DFT results

rhombohedral Zn₄SnSe₄Te (R3m, no. 160) by PBE => formation energy from the elements -0.42 eV per atom
rhombohedral Ba₂BiTaO₆ (barium bismuth tantalum oxide) (R3̄, no. 148), -2% biaxial strain in the (0001) plane by PET-MAD-S 1.6 (machine-learned potential) => E_strain 9.127 meV/atom, direction-averaged in-plane stress σip (positive for tension) -4.564 GPa
monoclinic K₈LiAlP₄ (potassium lithium aluminum phosphide) (C2/m, no. 12), +1.5% biaxial strain in the (010) plane by PBE => a-axis length 18.53 Å, lattice parameter b 5.649 Å, c 10.06 Å, crystal density 1.505 g/cm³, average nearest-neighbour interatomic distance 2.859 Å, minimum first-shell coordination distance d_min of P 2.205 Å
tetragonal Y-Cu-Al compound YCu₄Al₈ (I4/mmm, no. 139) by PET-OMAD-S (machine-learned potential) => V/N 14.9 Å³ per atom